Sc<sub>4</sub>As<sub>3</sub>Te (P6<sub>3</sub>/mmc); r2SCAN+SOC; D(E) averaged from about 0.4 eV below to about 0.4 eV above E<sub>F</sub> 0.318 states/eV per atom
TaMoS<sub>3</sub>Se (P3m1), neutral V<sub>S</sub> center (site 6 of 6), 36-atom cell; r2SCAN+D3(BJ)-ATM+SOC; D(E) averaged from about 0.4 eV below to about 0.4 eV above E<sub>F</sub> 0.271 states/eV per atom
PtGe<sub>2</sub> (P2<sub>1</sub>/c); HSE12s; D(E) averaged from about 0.4 eV below to about 0.4 eV above E<sub>F</sub> 0.344 states/eV per atom
TaWMo<sub>3</sub> (I4mm), vanadium substituting for Ta, 20% V; HSEsol; D(E) averaged from about 0.4 eV below to about 0.4 eV above E<sub>F</sub> 0.324 states/eV per atom
Ca2Pt3PdSi4 (C222), Sb substituting for Si (site 2 of 3), 1 in 12; r2SCAN+SOC; D(E) averaged from about 0.4 eV below to about 0.4 eV above E<sub>F</sub> 0.408 states/eV per atom
BaBiO<sub>3</sub> (P-1), Ge<sub>Bi</sub> center (site 2 of 2), 1 in 6; HISS+SOC; D(E) averaged from about 0.4 eV below to about 0.4 eV above E<sub>F</sub> 0.051 states/eV per atom
Ca2CoIn8 (P4/mmm); DFT-LDA; D(E) averaged from about 0.4 eV below to about 0.4 eV above E<sub>F</sub> 0.492 states/eV per atom
In<sub>6</sub>As<sub>5</sub>Sb (P-1), Se<sub>As</sub> center (site 2 of 3), 1 in 10; DFT-LDA; D(E) averaged from about 0.4 eV below to about 0.4 eV above E<sub>F</sub> 0.459 states/eV per atom
Ti5Se4 (I4/m); r2SCAN+SOC; D(E) averaged from about 0.4 eV below to about 0.4 eV above E<sub>F</sub> 0.742 states/eV per atom
Mg<sub>5</sub>Pd (P4/mmm), neutral V<sub>Pd</sub> center, 24-atom cell; HSE06 hybrid DFT; D(E) averaged from about 0.4 eV below to about 0.4 eV above E<sub>F</sub> 0.326 states/eV per atom
MgSc2Ni (P4/mmm); r2SCAN+rVV10; D(E) averaged from about 0.4 eV below to about 0.4 eV above E<sub>F</sub> 0.699 states/eV per atom
RuIr<sub>3</sub> (Pm-3m); r2SCAN+rVV10; D(E) averaged from about 0.4 eV below to about 0.4 eV above E<sub>F</sub> 0.855 states/eV per atom
ZrPdAl<sub>5</sub> (P4/mmm), Zn<sub>Al</sub> center (11-fold site), 1 in 20; r2SCAN meta-GGA; D(E) averaged from about 0.4 eV below to about 0.4 eV above E<sub>F</sub> 0.339 states/eV per atom
PdCuZnAl (P4mm), Li<sub>Zn</sub> center, 1 in 8; HSE06 hybrid DFT; D(E) averaged from about 0.4 eV below to about 0.4 eV above E<sub>F</sub> 0.225 states/eV per atom
Zr<sub>5</sub>Te<sub>6</sub> (P-3m1), Ru<sub>Zr</sub> center (site 1 of 4), 1 in 15; GGA-PBEsol; D(E) averaged from about 0.4 eV below to about 0.4 eV above E<sub>F</sub> 0.673 states/eV per atom
Ba2Mg3In4Al (C222), Zn substituting for Mg (4-fold site), 1 in 9; vdW-DF-C09; D(E) averaged from about 0.4 eV below to about 0.4 eV above E<sub>F</sub> 0.449 states/eV per atom